Computed values

Mg$_{2}$Cd$_{2}$S$_{3}$Se (Cm), neutral Mg vacancy (VMg) (next to 3 S and 1 Se), pure-element reservoirs, 32-atom supercell
functional: AM05
remark: doubtful: it includes the strain energy of another functional's geometry
formation enthalpy: 5.32 eV

Nb$_{6}$Mo$_{5}$Rh (C2/m), neutral Rh antisite on the Mo site (RhMo) (site 2 of 3), pure-element reservoirs, 24-atom supercell
functional: DFT-HSE06
remark: doubtful: it includes the strain energy of another functional's geometry
formation enthalpy: -0.93 eV

K$_{2}$SnSeTe (P$\bar{1}$), neutral K vacancy (VK) (6-fold site), pure-element reservoirs, 30-atom supercell
functional: DFT-r2SCAN
formation enthalpy: 2.41 eV

GaAl3As2Sb2 (P-4m2), neutral Ga interstitial, 32-atom cell, from the pure elements
functional: DFT-HSE06
remark: doubtful: it includes the strain energy of another functional's geometry
formation enthalpy: 2.57 eV